| formula | system | functional | remark | result |
|---|---|---|---|---|
| clean Ge(111)-(2×2) adatom reconstruction | reaction In(CH3)3(g) → In(CH3)2* + CH3* (dissociative adsorption; In(CH3)2 goes to the Ge rest atom and CH3 to the Ge adatom) at an adatom and the nearest rest atom (bare Ge and bare Ge), in-plane supercell area 1.66 nm² | r2SCAN+rVV10 | - | change in activation energy on including ZPE, with the adsorbed state as the initial state -0.01 eV; zero-point energy correction to the transition-state energy relative to the separated reactants -0.01 eV; ZPE correction to the adsorption energy of the unreacted adsorbed state 0.01 eV; ZPE correction to the reaction energy, separated reactants → product 0.05 eV |
| amorphous InGaZnO4 surface with an OH density of 6.9 nm⁻² | reaction O-H* + O-SiH2I* → (O)2SiH2* + HI (later ligand exchange; following O-H* + SiH2I2 → O-SiH2I* + HI; the grafted Si is bonded to one O of the surface), in-plane supercell area 1.16 nm² | r2SCAN+rVV10 | one patch of a glass that a learned potential made; the saddle may be that of another motion | ZPE contribution to the barrier height from an intermediate -0.12 eV |
| amorphous SiO2 (4.1 F nm⁻²) | etch step (*O)2SiF2 + Cl2(g) → (*O)SiClF2 + *OCl (Cl2 breaking the Si-O back bond), initial bond lengths at one Si site: Si–F 1.56 and 1.58 Å, Si–O 1.60 and 1.61 Å, cell area 1.45 nm² | r2SCAN+rVV10 | one patch of a glass that a learned potential made; one site of one small amorphous model; the surface is metastable, as it has a lower form | ZPE(TS) − ZPE(adsorbed state) -0.03 eV; zero-point energy correction to the transition-state energy, relative to the separated reactants -0.01 eV; ZPE correction to the adsorption energy before reaction 0.02 eV; ZPE correction to the reaction energy (separated reactants → product) 0.00 eV |
| hydroxylated wurtzite ZnO(0001), with 5.6 bridging OH per nm² | etch step *Zn + *OH + HF(g) + NH3(g) → *Zn-F + H2O(g) + NH3(g) (HF turning OH into H2O, with NH3 as the proton's relay), 1.08 nm² cell | r2SCAN+rVV10 | the polar slab has an unscreened field; the saddle covers only a later part of the step | zero-point correction to the activation barrier (from the start of the path) -0.08 eV; ZPE correction to the transition-state energy relative to the separated reactants 0.13 eV |
| bare a-Al2O3 | ligand transfer O* + CF4 → O-CF3* + F*, which hands F to a top Al atom (originally bonded to 3 O), 1.11 nm² slab cell | r2SCAN+rVV10 | one patch of a glass that a learned potential made | ZPE(TS) − ZPE(adsorbed state) -0.03 eV; zero-point energy correction to the transition-state energy, relative to the separated reactants -0.01 eV; ZPE correction to the adsorption energy before reaction 0.02 eV; ZPE correction to the reaction energy (separated reactants → product) 0.03 eV |
| bare m-HfO2(-111) | reaction WCl5 → WCl4* + Cl* (dissociative adsorption), in-plane supercell area 1.31 nm² | r2SCAN+rVV10 | - | change in activation energy on including ZPE, with the adsorbed state as the initial state 0.00 eV; zero-point energy correction to the transition-state energy relative to the separated reactants 0.04 eV; ZPE correction to the adsorption energy of the unreacted adsorbed state 0.04 eV; ZPE correction to the reaction energy, separated reactants → product 0.05 eV |
| uncovered Ir(111) surface | reaction O2 → O* + O* (dissociative adsorption), in-plane supercell area 1.02 nm² | r2SCAN+rVV10 | - | change in activation energy on including ZPE, with the adsorbed state as the initial state -0.04 eV; zero-point energy correction to the transition-state energy relative to the separated reactants 0.01 eV; ZPE correction to the adsorption energy of the unreacted adsorbed state 0.05 eV; ZPE correction to the reaction energy, separated reactants → product 0.03 eV |
| clean Ge(001)-(2×1) | reaction In (adatom) + Ge (top layer) → In (top layer) + Ge (adatom) (an adatom's exchange into the top layer), in-plane supercell area 2.56 nm² | r2SCAN+rVV10 | - | ZPE correction to the barrier -0.02 eV; ZPE(final state) − ZPE(initial state) 0.00 eV |